The (001) surface of TaTi2O6 [P42/mnm] (4.5 Å film) was studied in PBEsol+DMFT, where its largest lasting moment of a d shell in the paramagnet equals 0.379 μB, its largest instantaneous moment of a d shell equals 1.269 μB and its mass enhancement of the quasiparticles equals 2.169.

Within PBEsol+DMFT, Mo(Pb) in galena (lead sulphide) (1 in 16) is found to have a largest lasting moment of a d shell in the paramagnet of 2.932 μB and a largest instantaneous moment of a d shell of 3.145 μB.

Fe(Si) in copper(II) metasilicate (CuSiO3) [Pmma] (1 in 6) was studied in PBEsol+DMFT (remark: not the ground state), where its largest lasting moment of a d shell in the paramagnet equals 4.302 μB and its largest instantaneous moment of a d shell equals 4.392 μB.

Within PBEsol+DMFT, Sr2Mn2SnO8 [C2/m] is found to have a largest lasting moment of a d shell in the paramagnet of 2.960 μB and a largest instantaneous moment of a d shell of 3.155 μB.

Neutral Li(i) in V5O12 [P1] (34-atom cell) was studied in PBEsol+DMFT, where its largest lasting moment of a d shell in the paramagnet equals 0.972 μB and its largest instantaneous moment of a d shell equals 1.641 μB.

La2FeAlC [P4/mmm] was studied in PBEsol+DMFT, where its largest lasting moment of a d shell in the paramagnet equals 0.980 μB, its largest instantaneous moment of a d shell equals 2.040 μB and its mass enhancement of the quasiparticles equals 1.994.

Within PBEsol+DMFT, Ba2V3O9 [P2_1] is found to have a largest lasting moment of a d shell in the paramagnet of 0.992 μB and a largest instantaneous moment of a d shell of 1.578 μB.

S substituting for O in RuO3 [P6322] (1 in 18) was studied in PBEsol+DMFT, where its largest lasting moment of a d shell in the paramagnet equals 0.222 μB and its largest instantaneous moment of a d shell equals 1.688 μB.

Pt7Ni5 [P2/m] was studied in PBEsol+DMFT, where its largest lasting moment of a d shell in the paramagnet equals 0.392 μB and its largest instantaneous moment of a d shell equals 1.071 μB.

NiMoO4 [Cmcm] was studied in PBEsol+DMFT, where its largest lasting moment of a d shell in the paramagnet equals 1.853 μB and its largest instantaneous moment of a d shell equals 1.898 μB.

Co3Pt4Ni2 [C2/m] was studied in PBEsol+DMFT, where its largest lasting moment of a d shell in the paramagnet equals 1.520 μB, its largest instantaneous moment of a d shell equals 1.878 μB and its mass enhancement of the quasiparticles equals 3.072.

A thin film exposing the (001) face of Pd2Al (about 15 Å thick) was studied in PBEsol+DMFT, where its largest lasting moment of a d shell in the paramagnet equals 0.019 μB, its largest instantaneous moment of a d shell equals 0.632 μB and its mass enhancement of the quasiparticles equals 1.005.

Within PBEsol+DMFT, a thin film exposing the (10-10) face of Rh2In2Sn (about 8 Å thick (on the ordered crystal's own axes), with Ga for the outermost In) is found to have a largest lasting moment of a d shell in the paramagnet of 0.048 μB, a largest instantaneous moment of a d shell of 1.142 μB and a mass enhancement of the quasiparticles of 1.078.

Neutral Ti(Pt) in Ti3PtSi4 [Pm] (32-atom cell) was studied in PBEsol+DMFT, where its largest lasting moment of a d shell in the paramagnet equals 0.143 μB and its largest instantaneous moment of a d shell equals 1.649 μB.

Within PBEsol+DMFT, NbMo [Fd-3m] is found to have a largest lasting moment of a d shell in the paramagnet of 0.088 μB, a largest instantaneous moment of a d shell of 1.765 μB and a mass enhancement of the quasiparticles of 1.096.

TaNb2B4 [Immm] was studied in PBEsol+DMFT, where its largest lasting moment of a d shell in the paramagnet equals 0.067 μB, its largest instantaneous moment of a d shell equals 1.682 μB and its mass enhancement of the quasiparticles equals 1.046.

Within PBEsol+DMFT, the (10-10) surface of MgFe2 [P63/mmc] (4.1 Å film) is found to have a largest lasting moment of a d shell in the paramagnet of 2.458 μB and a largest instantaneous moment of a d shell of 2.659 μB.

The (110) surface of MnN [I4/m] (15.8 Å film) was studied in PBEsol+DMFT, where its largest lasting moment of a d shell in the paramagnet equals 0.997 μB, its largest instantaneous moment of a d shell equals 2.243 μB and its mass enhancement of the quasiparticles equals 1.788.

Within PBEsol+DMFT, Fe6Co(11-20) [R-3] (10.5 Å film) is found to have a largest lasting moment of a d shell in the paramagnet of 2.529 μB and a largest instantaneous moment of a d shell of 2.753 μB.

Zn(Co) in D019 WCo3 (1 in 18) was studied in PBEsol+DMFT, where its largest lasting moment of a d shell in the paramagnet equals 0.232 μB and its largest instantaneous moment of a d shell equals 1.459 μB.

WV3SeTe7 [R3m] was studied in PBEsol+DMFT, where its largest lasting moment of a d shell in the paramagnet equals 0.771 μB and its largest instantaneous moment of a d shell equals 1.999 μB.

Mn3Al4 [I4/mmm] was studied in PBEsol+DMFT, where its largest lasting moment of a d shell in the paramagnet equals 2.115 μB and its largest instantaneous moment of a d shell equals 2.815 μB.

Pt4NiAl2Co3 [Amm2] was studied in PBEsol+DMFT, where its largest lasting moment of a d shell in the paramagnet equals 1.443 μB, its largest instantaneous moment of a d shell equals 1.827 μB and its mass enhancement of the quasiparticles equals 3.903.

Within PBEsol+DMFT, Mo2Re2S5Te3 [Pm] is found to have a largest lasting moment of a d shell in the paramagnet of 0.130 μB and a largest instantaneous moment of a d shell of 1.768 μB.

Within PBEsol+DMFT, neutral V(Ir) in Fe4IrCoSi2 [P-4m2] (32-atom cell) is found to have a largest lasting moment of a d shell in the paramagnet of 2.479 μB and a largest instantaneous moment of a d shell of 2.711 μB.

Cr(Fe) (site 3 of 6) in Fe6Co2Pd3Ni [P4mm] (8.33% Cr) was studied in PBEsol+DMFT, where its largest lasting moment of a d shell in the paramagnet equals 2.661 μB and its largest instantaneous moment of a d shell equals 2.921 μB.

A-site-ordered perovskite Cu3AgV4O12 was studied in PBEsol+DMFT, where its largest lasting moment of a d shell in the paramagnet equals 0.631 μB, its largest instantaneous moment of a d shell equals 1.554 μB and its mass enhancement of the quasiparticles equals 3.077.

Within PBEsol+DMFT, neutral V(Cr) in Ta2CrB6 [P6/mmm] (36-atom cell) is found to have a largest lasting moment of a d shell in the paramagnet of 0.672 μB and a largest instantaneous moment of a d shell of 1.977 μB.

Within PBEsol+DMFT, VNi3Se4 [P-43m] is found to have a largest lasting moment of a d shell in the paramagnet of 0.270 μB and a largest instantaneous moment of a d shell of 1.833 μB.

Within PBEsol+DMFT, Al substituting for Ni (site 1 of 4) in Fe2PtNi2 [P4mm] (25% Al) is found to have a largest lasting moment of a d shell in the paramagnet of 2.431 μB and a largest instantaneous moment of a d shell of 2.703 μB.

MnFeAu4Zn2 [P4/mmm] was studied in PBEsol+DMFT, where its largest lasting moment of a d shell in the paramagnet equals 3.646 μB and its largest instantaneous moment of a d shell equals 3.749 μB.

NbRuNiAl [I-4m2] was studied in PBEsol+DMFT, where its largest lasting moment of a d shell in the paramagnet equals 0.112 μB and its largest instantaneous moment of a d shell equals 1.701 μB.